First-principles data

[Boltzmann equation in the hybrid HSE06, with Zr's mass set to 178.5] Zr2Ta2O9 [Amm2], temperature: 300, mass of: Zr, mass: 178.5: HSE06 Boltzmann-transport mean phonon thermal conductivity at room temperature with mass substitution on one element = 8.59 W/(m K), largest principal value of the HSE06 BTE lattice thermal conductivity tensor at room temperature after mass substitution on one element = 12.29 W/(m K), smallest principal value of the HSE06 BTE lattice thermal conductivity tensor at room temperature with the mass of one element artificially altered = 3.80 W/(m K), κ_L,max/κ_L,min at room temperature (HSE06 phonon BTE, mass of one element altered) = 3.23, average isotopically pure lattice thermal conductivity at room temperature (BTE, HSE06, atomic mass of one element changed) = 8.64 W/(m K), HSE06-BTE average phonon linewidth normalized by frequency at room temperature with mass substitution on one element = 2.17 %
[Boltzmann equation in the hybrid HSE06, with La's mass set to 227] half-Heusler LaPdBi, temperature: 300, mass of: La, mass: 227.0: HSE06 Boltzmann-transport mean phonon thermal conductivity at room temperature with mass substitution on one element = 3.74 W/(m K), largest principal value of the HSE06 BTE lattice thermal conductivity tensor at room temperature after mass substitution on one element = 3.74 W/(m K), smallest principal value of the HSE06 BTE lattice thermal conductivity tensor at room temperature with the mass of one element artificially altered = 3.74 W/(m K), κ_L,max/κ_L,min at room temperature (HSE06 phonon BTE, mass of one element altered) = 1.00, average isotopically pure lattice thermal conductivity at room temperature (BTE, HSE06, atomic mass of one element changed) = 3.79 W/(m K), HSE06-BTE average phonon linewidth normalized by frequency at room temperature with mass substitution on one element = 1.10 %